formula, space group, theory, remark, result
B₃PAsSb, "P3m1, No. 156", PBEsol, -, hole eff. mass (directional harmonic avg.) 0.264 m0
WMo, "R-3m, No. 166", SCAN, -, atomic volume 16 Å^3/atom
Cd₄ZnO₅, "I4/mmm, No. 139", r2SCAN, doubtful, electronic density of states near the Fermi level (within about 0.2 eV) 0.019 states/eV per atom
rock-salt InSe, Fm-3m, PBEsol, -, electronic density of states near the Fermi level (within about 0.2 eV) 0.482 states/eV per atom